Calculated properties

[HSE06 hybrid DFT] Pd2AuIn (P4/mmm, tetragonal), V_Au^{0} center, 32-atom supercell, referenced to the pure elements (remark: doubtful: it includes the strain energy of another functional's geometry): formation enthalpy = 1.3 eV
[GGA-PBEsol] KMgAgS2 (P2/c), neutral Xe interstitial, 40-atom cell, from the pure elements: formation enthalpy = 1.8 eV
[PET-OMAD-S (machine-learned potential)] copper thiophosphate (P-43m, cubic), V_P^{0} center, 32-atom supercell, referenced to the pure elements: formation enthalpy = 2.8 eV
[SevenNet-l3i5 (machine-learned potential)] zinc metastannate (R32, rhombohedral), Sn_i^{0} center, 40-atom supercell, referenced to the pure elements: formation enthalpy = 4.7 eV
[GGA-PBEsol] Ti2MoRu (P4/mmm, tetragonal), V_Ti^{0} center, 32-atom supercell, referenced to the pure elements: formation enthalpy = 4.0 eV
[HSE06 hybrid DFT] AgCu2Zn3 (P4/mmm, tetragonal), V_Cu^{0} center, 24-atom supercell, referenced to the pure elements (remark: doubtful: it includes the strain energy of another functional's geometry): formation enthalpy = 0.7 eV
[OFR2] YAlSn2 (P4/mmm), neutral Y-on-Sn antisite, 32-atom cell, from the pure elements (remark: doubtful: it includes the strain energy of another functional's geometry): formation enthalpy = -0.3 eV
[GGA-PBEsol] Hg2SnGeAs4 (I-4, tetragonal), V_Ge^{0} center, 32-atom supercell, referenced to the pure elements: formation enthalpy = 1.6 eV
[GGA-PBEsol] Sc2Au3In (P-3m1, trigonal), In_Sc^{0} center (next to 8 Au, 3 In and 3 Sc), 36-atom supercell, referenced to the pure elements: formation enthalpy = 1.6 eV
[GGA-PBEsol] ordered Sc0.75Ga0.25N (C2/m, monoclinic), V_N^{0} center (next to 2 Ga and 4 Sc), 32-atom supercell, referenced to the pure elements: formation enthalpy = 2.8 eV
[r2SCAN meta-GGA] CrCo3 (P63/mmc, hexagonal), Co_Cr^{0} center, cobalt-rich, 24 atoms/cell (remark: doubtful): formation enthalpy = -4.4 eV
[r2SCAN meta-GGA] TiNb14Al (P4/mmm, tetragonal), Ti_Nb^{0} center (site 2 of 5), 32-atom supercell, referenced to the pure elements: formation enthalpy = 0.1 eV